Calculated properties

Crystal	Symmetry	Method	Calculated band gap [eV]
Cs2NaLiH4O4	Cm, monoclinic	HSE06@PBE	4.47